Within harmonic transition-state theory on RPBE//rev-vdW-DF2, the step HCOOH* → HCOO* + H* on TMM-precovered Ru(0001) (2.9 TMM/nm²) (1.02 nm² cell, tmm: trimethylenemethane) (remark: the barrier may be too high, as the path starts above the reactants' lowest state; the reactant is unbound in this method, so this means little) is found to have a log10 of the forward rate constant in s⁻¹ at 200 °C of 12.7, a log10 of the forward rate constant in s⁻¹ at 300 °C of 12.8 and a log10 of the forward rate constant in s⁻¹ at 400 °C of 12.9.
Within LAK on r2SCAN geometries, a Ga atom (neighbours O at 1.85, 1.86, 1.92 and 2.00 Å; nearest metal In at 3.15 Å; 2.06 Å from the defect) at an O vacancy (charge +1; the missing O was bonded to 3 Ga; nearest metals Ga at 1.8 Å, Ga at 2.1 Å, Ga at 3.0 Å, Zn at 3.1 Å and Ga at 3.5 Å) in amorphous In-Ga-Zn oxide (In:Ga:Zn = 1:4:1) (remark: not checked against measurements; a learned potential made the glass; the isotropic part lacks core polarization; this form is never the stable one in HSE06) is found to have a ⁶⁹Ga isotropic hyperfine coupling constant of 192 MHz, a ⁶⁹Ga principal hyperfine coupling (smallest in magnitude) of 180 MHz, an intermediate-magnitude principal component of the gallium-69 hyperfine interaction of 183 MHz and a principal value of A(⁶⁹Ga) with the largest magnitude of 214 MHz.
Within HSE06, the lithium-magnesium pair (Li_Ga–Mg_Ga) in wurtzite gallium nitride (charge -1, spin 1, about Cs symmetry, nucleus: Ga with 4 N at 1.92 to 1.96 Å, 5.13 Å from the atom with the most spin) is found to have a nuclear quadrupole coupling constant (NQCC) of gallium-69 of 13.9 MHz, an EFG asymmetry parameter η of 0.48, a spin-up minus spin-down electron count in the atom's Voronoi cell of -0.005 electrons, a site-projected net spin of s character (PAW sphere) of -0.005 electrons, an atomic p spin population ρp (PAW sphere) of -0.011 electrons and a d contribution to the site's PAW-sphere spin magnetisation of 0.010 electrons.
An In atom (in C2H6In; bonded to 2 C, and to 2 O of the surface) of the adsorbed product of the step O-H* + InMe3 → O-InMe2* + CH4 on (-111)-oriented monoclinic HfO2 with a hydroxylated surface holding 2.3 terminal OH, 2.3 bridged OH and 2.3 H2O per square nanometre (adsorbed at an areal density of 0.76/nm²) was studied in r2SCAN ΔSCF on r2SCAN+rVV10 geometries (remark: not checked against measurements; the product may have lower forms), where its XPS chemical shift of In 3d5/2 referenced to In bound to 3 C in gaseous In(CH3)3 equals -1.05 eV, its In 3d5/2 core-level shift, initial-state term, relative to In with 3 C neighbors in gaseous In(CH3)3 equals -0.03 eV and its In 3d5/2 final-state shift ΔEfs, referenced to In bonded to 3 C in the free TMIn molecule equals -1.02 eV.
Interstitial C in Hf (P63/mmc) (most stable site, C next to 6 Hf) was studied in r²SCAN, where its lowest of the three local vibrational mode energies of C (host atoms fixed) equals 72 meV, its second-lowest of the three local vibrational mode energies of C (host atoms fixed) equals 72 meV and its highest of the three localised-mode energies of carbon (frozen host) equals 72 meV.
Within rev-vdW-DF2, the band of the antisymmetric N-C stretch of CH3 bonded to N (the higher in wavenumber of 2 such; 2 modes per cell) at the reacting site after the step N-H* + Hf(NMe2)4 → N-Hf(NMe2)3* + HNMe2 on AlN(10-10), with one NH2 on each top Al and one H on each top N (0.9 nm² cell) (remark: the product may have lower forms) is found to have a harmonic vibrational frequency (intensity-weighted average) of 1146 cm^-1.
The reaction O-Ni(acac)* + N2H4 → O-Ni(NHNH2)* + Hacac (co-reactant's ligand exchange; following O-H* + Ni(acac)2 → O-Ni(acac)* + Hacac; the grafted Ni is bonded to one O and one OH of the surface) on hydroxylated α-cristobalite SiO2(101) with 4.9 single silanols per nm² (surface supercell of 1.63 nm²) was studied in transition-state theory on ωB97M-V//r2SCAN+rVV10 (remark: r2SCAN+rVV10 missed its lab check on barriers; a spin crossing wasn't calculated; the products lie above the transition state), where its log₁₀ of the rate of crossing the barrier from the gas, per free site, in s⁻¹, at p = 1 Torr and T = 100 °C equals -3.9, its log₁₀ of the rate of crossing the barrier from the gas, per free site, in s⁻¹, at p = 1 Torr and T = 200 °C equals -3.0, its log₁₀ of the rate of crossing the barrier from the gas, per free site, in s⁻¹, at p = 1 Torr and T = 300 °C equals -2.3, its log₁₀ of the rate of crossing the barrier from the gas, per free site, in s⁻¹, at p = 1 Torr and T = 400 °C equals -1.9, its log k (base 10, s⁻¹) referenced to the adsorbed state, T = 100 °C equals -2.8 and its log k (base 10, s⁻¹) referenced to the adsorbed state, T = 200 °C equals 0.6.
Within PBEsol on rescaled r2SCAN geometries, the Si-F pair (Si on Mo's site and F off-centre on a vacant Mo site) in molybdenum (Im-3m) (periodic simulation cell of 108 sites) (remark: the same calculation in r2SCAN missed its lab check on indium's pairs in Cu and Ag; may include binding to the vacancy beside F) is found to have a maximum binding energy among the configurations examined (attraction positive) of 0.328 eV.
Within r2SCAN ΔSCF on r2SCAN+rVV10 geometries, a surface Zr atom (bonded to 6 O, and to N of the adsorbate; 1.6 Å below the adsorbate-free surface's top heavy atom) beside intact adsorbed NF3 on ZrO2(-111) (monoclinic, hydroxylated, bridging OH at 4.5 nm⁻²) (adsorbed at an areal density of 0.75/nm²) (remark: its lab check passed, but had no case like this; its calibration, in a metal, may not carry over; at best metastable, as a reacted form is lower; less sure for a transition metal in a compound) is found to have a Zr 3d5/2 BE (vs. E_vac of the adsorbate-free surface, one-point calibration to experiment) of 185.87 eV.
the aqueous cleavage of the Si-O bond of Si(OH)2F-OSiH3 (a cluster model of SiO2) by water (4 further explicit waters, in pure water, associative path) was studied in LC-ωPBE-D3(BJ)/SMD//B3LYP-D4 (remark: this method missed its lab check; in ωB97M-V/SMD it lies below a neighboring minimum, so is no barrier from that side), where its G(TS2) − G(separated reactants) for H transfer at 25 °C equals 40.0 kJ/mol.
Within r2SCAN+rVV10, the band of the C-H stretch of CH bonded to two C and Rh (the higher in wavenumber of 2 such; 4 modes per cell) at the reacting site after the step RuCp2 → Ru(C5H5)* + C5H5* on bare Rh(111) (1.0 nm² cell) (remark: not checked against measurements; the product may have lower forms) is found to have a per-cell infrared absorption intensity for light polarized normal to the surface of 2.3 km/mol.
Within DD-r2SCAN, a vacant tellurium site in cubic zinc telluride (most stable geometry for each charge state) (remark: not checked against measurements) is found to have a relaxation volume ΔV_rel of the 0 charge state of -13.9 Å³, a minimum dE_f/dε over defect orientations for biaxial tensile strain in the (001) plane, charge state 0 of 19 meV/%, a biaxial strain coefficient of the defect formation energy ((001) plane, tensile positive), highest value over all orientations, charge state 0 of 82 meV/%, a minimum ∂E_form/∂ε over orientations, uniaxial tension along [110] with lateral relaxation, charge state 0 of 3 meV/% and a highest slope of formation energy vs. tensile strain among defect orientations, uniaxial stress along [110], charge 0 of 79 meV/%.
dissociative electron ionisation of an isolated OsO3F2 molecule giving neutral OsO3F, F⁺ and 2 outgoing electrons was studied in CCSD(T)//ωB97X-D3(BJ) (remark: not checked against measurements; some of this molecule's thresholds have a large triples correction), where its thermochemical threshold at 0 K equals 20.53 eV.
Within r²SCAN, Al on Hf's site next to Ti on Hf's site in HfZrO4 (Pc) (an ordered alloy, in its lowest form at each charge) (remark: the pair may not be bound; not checked against measurements) is found to have an Ω_rel for q = -3 with EF at the valence-band maximum of 2.6 Å³ and a relaxation volume at charge -3, Fermi level at the bottom of the conduction band of -3.6 Å³.
Within ωB97M-V/C-PCM//B3LYP-D4, Ge-H bond cleavage in GeH2(SiH3)-H (a cluster model of SiGe) by F⁻ in aqueous solution (reactants plus 3 explicit H2O, etchant conc. 1 M, direct non-adduct route) (remark: this method missed its lab check; ωB97M-V's barriers for Ge and SiGe are far above those from measured etch rates) is found to have a log10(k_Eyring/s⁻¹) per bond at 25 °C with 1 mol/L etchant of -16.3.
Ti at the Σ9 (114)[1-10] symmetric tilt grain boundary in fcc Ir (substituting for Ir, 3.19 solute atoms per nm²) was studied in PBEsol with spin–orbit coupling + Landauer transport (remark: the same calculation in r2SCAN missed its lab check on pure metals' clean boundaries; a lower structure may exist; may not be converged), where its change in specific resistance relative to the clean grain boundary equals 0.194 fΩ m², its area-specific resistance equals 0.778 fΩ m², its mean electron reflectance equals 60.3 % and its Landauer conductance per unit cross-sectional area equals 0.7744 ×10¹⁵ S/m².